According to r2SCAN meta-GGA, TmCoH3 (space group Cmcm) has a free path beyond which half of the heat is carried at 300 K by the Boltzmann equation in r2SCAN of 105.7 nm and a share of the heat-carrying phonons' scattering that is by four-phonon collisions at 300 K by the Boltzmann equation in r2SCAN of 4.0 %.

According to r2SCAN meta-GGA, GdTa7O19 (space group P-6c2) has a free path beyond which half of the heat is carried at 300 K by the Boltzmann equation in r2SCAN of 11.5 nm, a share of the heat-carrying phonons' scattering that is by four-phonon collisions at 300 K by the Boltzmann equation in r2SCAN of 12.3 % and a ratio of the lattice thermal conductivity to the linear expansion at 300 K in r2SCAN of 0.44 MW/m.

At the r2SCAN meta-GGA level, ordered Hf0.875Ti0.125O2 (space group P-1) shows a free path beyond which half of the heat is carried at 300 K by the Boltzmann equation in r2SCAN of 42.7 nm, a share of the heat-carrying phonons' scattering that is by four-phonon collisions at 300 K by the Boltzmann equation in r2SCAN of 5.0 % and a lattice thermal conductivity in its best direction at 300 K by the Boltzmann equation in r2SCAN of 6.30 W/(m K).

At the r2SCAN meta-GGA level, CeCuS2 (space group P2_1/c) shows a free path beyond which half of the heat is carried at 300 K by the Boltzmann equation in r2SCAN of 20.3 nm and a share of the heat-carrying phonons' scattering that is by four-phonon collisions at 300 K by the Boltzmann equation in r2SCAN of 26.4 %.